Simulation summary

1. HgINO3 (Pnma, #62), neutral interstitial Cu (Cu(i)), 48-atom simulation cell: r2SCAN+D3(BJ) computed widest gap near the Fermi level 0.795 eV, computed gap between filled and empty levels 0.427 eV
2. zirconium platinum selenide (ZrPtSe4) (C2/m, #12), sheet, 2-layer stack: rev-vdW-DF2 computed band gap 0.56 eV
3. C3GeSi4 (Pmc21, #26), (110) surface plane, thickness t = 8.6 Å: PBEsol+D3(BJ) (remark: doubtful: it includes the strain energy of another functional's geometry) surface energy 2.07 J/m²
4. magnesium titanium nitride (MgTi5N6) (C2/m, #12), Zr substitutional on Ti (ZrTi) (site 3 of 3), substituted fraction x = 1/15: hybrid DFT (HSE06) (remark: doubtful: it includes the strain energy of another functional's geometry) substitution energy 0.51 eV
5. magnesium hafnium carbide (MgHf2C) (R-3m, #166), (11-20) surface plane, thickness t = 9.8 Å: hybrid DFT (HSE06) (remark: doubtful: it includes the strain energy of another functional's geometry) surface energy 2.23 J/m²
6. In4N3P (Pm): r2SCAN+D3(BJ)-ATM computed gap between filled and empty levels 0.000 eV
7. cesium copper oxide (CsCu3O2) (P-3m1, #164), Zn substitutional on Cu (ZnCu), substituted fraction x = 1/18: HISS computed widest gap near the Fermi level 2.079 eV, computed gap between filled and empty levels 1.076 eV, net spin moment of the cell 1 μB, largest spin moment on one atom 0.129 μB
8. CuN3C3H4Cl (P-1, #2), neutral Cu-on-C antisite defect (CuC) (site 1 of 3), 24-atom simulation cell: r2SCAN0 computed gap between filled and empty levels 2.499 eV, net spin moment of the cell 1 μB, largest spin moment on one atom 0.540 μB